DFT results

formula  space group  functional  result
CuInSi2O6  R32  r2SCAN  formation enthalpy -1.97 eV/atom
Ca6HfSe2S6  Fm-3m  HISS+SOC  min. optical phonon freq. at Γ (imag. as negative) 87.93 cm-1